Simulation summary

DFT (PBEsol) gives ordered Sn0.5Ge0.5 [I-4m2, tetragonal] (-1% [110] uniaxial strain) an a-axis lattice constant of 5.448 angstrom, a c-axis lattice parameter of 3.025 angstrom, a density ρ of 7.079 g/cm3, an average nearest-neighbor distance ⟨d_NN⟩ of 2.827 angstrom, a minimum distance from Ge to its nearest neighbors of 2.827 angstrom and a maximum first-shell bond length around germanium of 3.025 angstrom.

DFT (PBE) predicts that the lanthanum manganese aluminum oxide La2MnAlO6 [P4/mmm, tetragonal] (at p = 5 GPa) has an a-axis lattice constant of 3.832 angstrom, a c-axis lattice parameter of 7.606 angstrom, a density ρ of 6.777 g/cm3 and an average nearest-neighbor distance ⟨d_NN⟩ of 2.055 angstrom.

DFT (PBE) gives MgCu2SiO4 [P-3m1, trigonal] (at p = 3 GPa) an a-axis lattice constant of 2.921 angstrom, a c-axis lattice parameter of 11.62 angstrom, a density ρ of 4.707 g/cm3, an average nearest-neighbor distance ⟨d_NN⟩ of 1.848 angstrom, a minimum distance from Si to its nearest neighbors of 1.903 angstrom and a maximum first-shell bond length around silicon of 1.903 angstrom.

PBE+D3(BJ) predicts that PtSSe [C2/m, monoclinic] (+3% biaxial strain parallel to (010)) has an a-axis lattice constant of 11.88 angstrom, a lattice constant b of 3.616 angstrom, a c-axis lattice parameter of 6.535 angstrom, a density ρ of 8.612 g/cm3, an average nearest-neighbor distance ⟨d_NN⟩ of 2.447 angstrom and a minimum distance from S to its nearest neighbors of 2.409 angstrom.

DFT (PBE) gives Ca3SSe2 [P-6m2, hexagonal] (P-6m2 chemical order, 38% hetero-pairs) an a-axis lattice constant of 4.095 angstrom, a c-axis lattice parameter of 10.61 angstrom, a density ρ of 3.342 g/cm3 and an average nearest-neighbor distance ⟨d_NN⟩ of 2.942 angstrom.

DFT (PBE) gives ordered In0.5Ga0.25Al0.25P [R3m, rhombohedral] (-1.2% [11-20] uniaxial strain) an a-axis lattice constant of 4.050 angstrom, a c-axis lattice parameter of 39.87 angstrom, a density ρ of 3.991 g/cm3, an average nearest-neighbor distance ⟨d_NN⟩ of 2.425 angstrom, a minimum distance from In to its nearest neighbors of 2.518 angstrom and a maximum first-shell bond length around indium of 2.580 angstrom.

DFT (PBE) gives CaMnTe2 [C2/m] (-0.75% uniaxial strain along [010]) an a-axis lattice constant of 7.525 angstrom, a lattice constant b of 4.274 angstrom, a c-axis lattice parameter of 7.506 angstrom, a density ρ of 5.113 g/cm3, an average nearest-neighbor distance ⟨d_NN⟩ of 2.987 angstrom and a minimum distance from Mn to its nearest neighbors of 2.926 angstrom.

r2SCAN meta-GGA predicts that Hf5C4N [R-3m, rhombohedral] (+2.4% biaxial strain parallel to (0001)) has an a-axis lattice constant of 3.342 angstrom, a c-axis lattice parameter of 39.44 angstrom, a density ρ of 12.46 g/cm3, an average nearest-neighbor distance ⟨d_NN⟩ of 2.304 angstrom, a minimum distance from N to its nearest neighbors of 2.358 angstrom and a maximum first-shell bond length around nitrogen of 2.358 angstrom.